Computed values

| crystal | symmetry | theory | calculated electronic band gap [eV] |
|---|---|---|---|
| CsRbSnFI5 | Imm2 | HSE06@PBE | 1.44 |